At the r²SCAN level, the (001) cubic iron surface (Fm-3m, cubic) (t_film = 18.7 Å) (remark: doubtful) shows a density of states within about 0.2 eV of the Fermi level of 1.754 states/eV per atom. At the GGA-PBE level, a neutral Si-site vacancy (VSi) in β-silicon nitride (P6_3/m, hexagonal) (periodic cell with 42 atoms) shows a mean outward shift of the defect site's first shell of neighbours of 0.116 Å and a largest shift of a host atom of 0.184 Å. At the PET-OMat-S (machine-learned potential) level, the (11-20) trigonal Ga2NAs surface (P3m1, trigonal) (t_film = 3.6 Å) shows a surface energy of 0.0 J/m2. At the GGA-PBE level, the (001) rutile-type ruthenium dioxide surface (t_film = 4.6 Å) shows a surface energy of 2.0 J/m2.